Calculations on the reaction O-[C4H12NSi]* + HfCp(NMe2)3 → O-Hf(C5H5)(NMe2)2* + [C4H12NSi]NMe2 (HfCp(NMe2)3 = (cyclopentadienyl)tris(dimethylamido)hafnium) at a full inhibitor layer of bis(dimethylamino)dimethylsilane (bound by SiMe2(NMe2)2 + H* → SiC4H12N* + C2H7N; 2.1 per nm²) on amorphous SiO2 with 4.1 OH/nm² (A = 1.45 nm² per cell) with optB88-vdW//r2SCAN+rVV10 (remark: not checked against measurements; an unconfirmed saddle; one patch of a glass that a learned potential made; the slab has a lower form) yield a transition-state energy (relative to the separated reactants) of 1.29 eV and an activation barrier (from the adsorbed state) of 2.41 eV. Calculations on the reaction C4H10O3P* + H2O → BuPO3H2 + OH* at a full inhibitor layer of butylphosphonic acid (bound by BuPO3H2 → PC4H10O3* + ½ H2; 5.7 per nm²) on clean Ru(0001) surface (A = 1.57 nm² per cell) with rev-vdW-DF2//r2SCAN+rVV10 (remark: r2SCAN+rVV10 missed its lab check on layers' densities and losses; a higher saddle may lie on the way; a lower path may exist) yield a transition-state energy (relative to the separated reactants) of 1.20 eV. With ωB97M-V//r2SCAN+rVV10, we obtain for the reaction Mo(CO)6 → Mo(CO)5* + CO at a full inhibitor layer of (dimethylamino)dimethyl(octyl)silane (bound by SiMe2(nOct)(NMe2) + H* → SiC10H23* + C2H7N; 2.7 per nm²), less one molecule per cell, on amorphous Al2O3 with 7.2 OH/nm² (A = 1.11 nm² per cell) (remark: not checked against measurements; an unconfirmed saddle; one patch of a glass that a learned potential made; the slab has a lower form) a transition-state energy (relative to the separated reactants) of 1.07 eV and an activation barrier (from the adsorbed state) of 1.68 eV. Calculations on the reaction O-H* + Ru(tmm)(CO)3 → O-Ru(CO)3(tmm·H)* (Ru(tmm)(CO)3 = tricarbonyl(trimethylenemethane)ruthenium) at a full inhibitor layer of (dimethylamino)trimethylsilane (bound by SiMe3(NMe2) + H* → SiC3H9* + C2H7N; 2.5 per nm²), less one molecule per cell, on amorphous HfO2 with 6.7 OH/nm² (A = 1.19 nm² per cell) with HSE06-D3(BJ)//r2SCAN+rVV10 (remark: not checked against measurements; one patch of a glass that a learned potential made) yield a transition-state energy (relative to the separated reactants) of 1.17 eV, an activation barrier (from the adsorbed state) of 2.08 eV, a shift of the transition-state energy by the inhibitor (inhibited less uninhibited surface, each at its best site) of 0.78 eV and a reaction energy (from the separated reactants to the adsorbed products) of -0.10 eV. With r2SCAN+rVV10, we obtain for the reaction Hf(OtBu)4 → C16H35HfO4* + H* (by C-H scission; Hf(OtBu)4 = tetrakis(tert-butoxo)hafnium) at a full inhibitor layer of acetylacetone (enol) (bound by Hacac → C5H7O2* + ½ H2; 2.7 per nm²) on clean Cu(111) surface (A = 1.48 nm² per cell) (remark: not checked against measurements; the inhibitors move aside, over an unknown barrier) a transition-state energy (relative to the separated reactants) of 0.73 eV, an activation barrier (from the adsorbed state) of 1.49 eV, a shift of the transition-state energy by the inhibitor (inhibited less uninhibited surface, each at its best site) of 1.07 eV and a reaction energy (from the separated reactants to the adsorbed products) of -0.13 eV. With r2SCAN+rVV10, we obtain for the reaction MoCl5 → MoCl5* (between the inhibitors) at a full inhibitor layer of hexanethiol (bound by HexSH → C6H13S* + ½ H2; 6.1 per nm²), less one molecule per cell, on clean W(110) surface (A = 1.48 nm² per cell) (remark: not checked against measurements; the inhibitors move aside, over an unknown barrier; the reference layer relaxed to a lower form; the top may be a constrained point on the way into the layer) a transition-state energy (relative to the separated reactants) of -0.74 eV. With rev-vdW-DF2//r2SCAN+rVV10, we obtain for the reaction N-H* + WF6 → N-WF5* + HF at a full inhibitor layer of acetylacetone (enol) (bound by Hacac + NH2* → C5H7O2* + NH3; 3.4 per nm²) on amorphous Si3N4 with 4.3 NH2 and 4.3 NH per nm² (1.16 nm² cell) (remark: not checked against measurements; a structure isn't fully relaxed; from a constrained structure, not a true saddle; its edge-sharing tetrahedra may be unusually reactive; one patch of a glass that a learned potential made; the slab has a lower form) a transition-state energy (relative to the separated reactants) of 3.53 eV and a shift of the transition-state energy by the inhibitor (inhibited less uninhibited surface, each at its best site) of 3.85 eV.